First-principles data

Compound & Space group & System & Theory & Remark & Isotropic ⁹¹Zr hyperfine coupling a [MHz] \\
\hline
monoclinic ZrO2 & P21/c & vacancy of Zr, charge -1, spin 1/2, about C1 symmetry, nucleus: Zr with 7 O at 2.06 to 2.28 Å, 5.8 Å from the atom with the most spin & DD-PBE0 on HSE06 geometries & the state is in doubt; the isotropic part is numerically unsure by about 3 MHz; the isotropic part lacks core polarization & -0.71 \\
ordered Hf$_{0.5}$Zr$_{0.5}$O$_2$ & Pc, no. 7 & C on the O site, polar orthorhombic phase, Hf and Zr in alternate (001) planes, charge +1, spin 1/2, on the O site with 2 Hf and 2 Zr at a mean 2.19 Å, about C1 symmetry, nucleus: Zr with 7 O at 2.04 to 2.27 Å, 4.52 Å from the atom with the most spin & r2SCAN on HSE06 geometries & this charge is never the stable one; the isotropic part is numerically unsure by about 3 MHz; the isotropic part lacks core polarization; in a test radical the isotropic part was over 25% off the all-electron value & -7.56 \\